1. In3Ir [No. 136], crystal structure from r2SCAN: r²SCAN + Boltzmann transport with a constant mean free path (remark: this method missed its lab check; the mean Hall coefficient's sign depends on the scattering that is assumed; the bands' parts of the mean Hall coefficient nearly cancel, so unequal scattering could change even its sign) ordinary Hall coefficient for B ∥ a and ω_cτ ≪ 1 at 295 K (R_H < 0 for electrons) 13.3 ×10⁻¹⁰ m³/C, normal Hall coefficient at 295 K in a weak magnetic field parallel to c (negative for n-type conduction) -20.4 ×10⁻¹⁰ m³/C, ordinary R_H at 295 K (low-field limit, directional average, negative if electron-like) 2.04 ×10⁻¹⁰ m³/C
2. γ''-NbNi3 [I4/mmm], r2SCAN structure: r²SCAN + SOC + Boltzmann transport with a constant relaxation time (remark: the same calculation in r2SCAN missed its lab check on Hall coefficients for a constant mean free path) ordinary Hall coefficient for B ∥ a and ω_cτ ≪ 1 at 295 K (R_H < 0 for electrons) 0.908 ×10⁻¹⁰ m³/C, normal Hall coefficient at 295 K in a weak magnetic field parallel to c (negative for n-type conduction) 3.48 ×10⁻¹⁰ m³/C, ordinary R_H at 295 K (low-field limit, directional average, negative if electron-like) 1.77 ×10⁻¹⁰ m³/C
3. Nb3Se4 [No. 176], crystal structure from r2SCAN: HSE06 + Boltzmann transport with a constant mean free path (remark: the same calculation in r2SCAN missed its lab check; the mean Hall coefficient's sign depends on the scattering that is assumed; so anisotropic that a polycrystal's value can lie far from the mean; numerically unsure, as it hardly conducts in one direction) ordinary Hall coefficient for B ∥ a and ω_cτ ≪ 1 at 295 K (R_H < 0 for electrons) 4.83 ×10⁻¹⁰ m³/C, normal Hall coefficient at 295 K in a weak magnetic field parallel to c (negative for n-type conduction) 70.3 ×10⁻¹⁰ m³/C, ordinary R_H at 295 K (low-field limit, directional average, negative if electron-like) 26.7 ×10⁻¹⁰ m³/C
4. InNi2Sc2 [No. 127], crystal structure from r2SCAN: r²SCAN + Boltzmann transport with a constant relaxation time (remark: this method missed its lab check on Hall coefficients for a constant mean free path; so anisotropic that a polycrystal's value can lie far from the mean) ordinary Hall coefficient for B ∥ a and ω_cτ ≪ 1 at 295 K (R_H < 0 for electrons) -0.019 ×10⁻¹⁰ m³/C, normal Hall coefficient at 295 K in a weak magnetic field parallel to c (negative for n-type conduction) -14.1 ×10⁻¹⁰ m³/C, ordinary R_H at 295 K (low-field limit, directional average, negative if electron-like) -4.71 ×10⁻¹⁰ m³/C
5. CsCl-type CdLu, crystal structure from r2SCAN: r²SCAN + SOC + Boltzmann transport with a constant mean free path (remark: the same calculation in r2SCAN missed its lab check; the mean Hall coefficient's sign depends on the scattering that is assumed) ordinary low-field Hall coefficient R_H at 295 K (negative for electrons) 1.09 ×10⁻¹⁰ m³/C
6. Zn2Sc [No. 194], crystal structure from r2SCAN: LAK + Boltzmann transport with a constant relaxation time (remark: the same calculation in r2SCAN missed its lab check on Hall coefficients for a constant mean free path) ordinary Hall coefficient for B ∥ a and ω_cτ ≪ 1 at 295 K (R_H < 0 for electrons) -0.074 ×10⁻¹⁰ m³/C, normal Hall coefficient at 295 K in a weak magnetic field parallel to c (negative for n-type conduction) -0.707 ×10⁻¹⁰ m³/C, ordinary R_H at 295 K (low-field limit, directional average, negative if electron-like) -0.285 ×10⁻¹⁰ m³/C
7. YZnSn [P63/mmc], r2SCAN structure: LAK + Boltzmann transport with a constant mean free path (remark: the same calculation in r2SCAN missed its lab check) ordinary Hall coefficient for B ∥ a and ω_cτ ≪ 1 at 295 K (R_H < 0 for electrons) -23.1 ×10⁻¹⁰ m³/C, normal Hall coefficient at 295 K in a weak magnetic field parallel to c (negative for n-type conduction) 2.76 ×10⁻¹⁰ m³/C, ordinary R_H at 295 K (low-field limit, directional average, negative if electron-like) -14.5 ×10⁻¹⁰ m³/C
8. LaB2C2 [No. 127], crystal structure from r2SCAN: LAK + Boltzmann transport with a constant mean free path (remark: the same calculation in r2SCAN missed its lab check) ordinary Hall coefficient for B ∥ a and ω_cτ ≪ 1 at 295 K (R_H < 0 for electrons) -3.20 ×10⁻¹⁰ m³/C, normal Hall coefficient at 295 K in a weak magnetic field parallel to c (negative for n-type conduction) -3.27 ×10⁻¹⁰ m³/C, ordinary R_H at 295 K (low-field limit, directional average, negative if electron-like) -3.22 ×10⁻¹⁰ m³/C
9. Ni4Ta5P4 [No. 87], crystal structure from r2SCAN: PBEsol + Boltzmann transport with a constant mean free path (remark: the same calculation in r2SCAN missed its lab check) ordinary Hall coefficient for B ∥ a and ω_cτ ≪ 1 at 295 K (R_H < 0 for electrons) 2.51 ×10⁻¹⁰ m³/C, normal Hall coefficient at 295 K in a weak magnetic field parallel to c (negative for n-type conduction) 1.20 ×10⁻¹⁰ m³/C, ordinary R_H at 295 K (low-field limit, directional average, negative if electron-like) 2.07 ×10⁻¹⁰ m³/C
10. Pt5Ca [No. 191], crystal structure from r2SCAN: HSE06 + Boltzmann transport with a constant relaxation time (remark: the same calculation in r2SCAN missed its lab check on Hall coefficients for a constant mean free path; the mean Hall coefficient's sign depends on the scattering that is assumed) ordinary Hall coefficient for B ∥ a and ω_cτ ≪ 1 at 295 K (R_H < 0 for electrons) 0.237 ×10⁻¹⁰ m³/C, normal Hall coefficient at 295 K in a weak magnetic field parallel to c (negative for n-type conduction) 1.16 ×10⁻¹⁰ m³/C, ordinary R_H at 295 K (low-field limit, directional average, negative if electron-like) 0.543 ×10⁻¹⁰ m³/C
11. Re3P4 [No. 12], r2SCAN-optimized geometry with lattice parameters b < c < a: r²SCAN + Boltzmann transport with a constant relaxation time (remark: this method missed its lab check on Hall coefficients for a constant mean free path; the mean Hall coefficient's sign depends on the scattering that is assumed; so anisotropic that a polycrystal's value can lie far from the mean) ordinary R_H at 295 K (low-field limit, directional average, negative if electron-like) 0.170 ×10⁻¹⁰ m³/C
12. InPt [No. 12], r2SCAN-optimized geometry with lattice parameters b < c < a: PBEsol + Boltzmann transport with a constant mean free path (remark: the same calculation in r2SCAN missed its lab check; so anisotropic that a polycrystal's value can lie far from the mean) ordinary R_H at 295 K (low-field limit, directional average, negative if electron-like) 0.230 ×10⁻¹⁰ m³/C
13. Ta3Ge [No. 82], crystal structure from r2SCAN: PBEsol + Boltzmann transport with a constant relaxation time (remark: the same calculation in r2SCAN missed its lab check on Hall coefficients for a constant mean free path) ordinary Hall coefficient for B ∥ a and ω_cτ ≪ 1 at 295 K (R_H < 0 for electrons) 4.77 ×10⁻¹⁰ m³/C, normal Hall coefficient at 295 K in a weak magnetic field parallel to c (negative for n-type conduction) 17.2 ×10⁻¹⁰ m³/C, ordinary R_H at 295 K (low-field limit, directional average, negative if electron-like) 8.93 ×10⁻¹⁰ m³/C
14. CaCu5-type Cu5Y, crystal structure from r2SCAN: HSE06 + Boltzmann transport with a constant relaxation time (remark: the same calculation in r2SCAN missed its lab check on Hall coefficients for a constant mean free path; so anisotropic that a polycrystal's value can lie far from the mean) ordinary Hall coefficient for B ∥ a and ω_cτ ≪ 1 at 295 K (R_H < 0 for electrons) -1.18 ×10⁻¹⁰ m³/C, normal Hall coefficient at 295 K in a weak magnetic field parallel to c (negative for n-type conduction) -4.88 ×10⁻¹⁰ m³/C, ordinary R_H at 295 K (low-field limit, directional average, negative if electron-like) -2.42 ×10⁻¹⁰ m³/C
15. Au5Ca [No. 216], crystal structure from r2SCAN: r²SCAN + Boltzmann transport with a constant relaxation time (remark: this method missed its lab check on Hall coefficients for a constant mean free path) ordinary low-field Hall coefficient R_H at 295 K (negative for electrons) -4.86 ×10⁻¹⁰ m³/C
16. Y5Ir2 [C2/c], r2SCAN structure, axes b < c < a: PBEsol + Boltzmann transport with a constant relaxation time (remark: the same calculation in r2SCAN missed its lab check on Hall coefficients for a constant mean free path; a component's sign depends on the scattering that is assumed) ordinary R_H at 295 K (low-field limit, directional average, negative if electron-like) -4.44 ×10⁻¹⁰ m³/C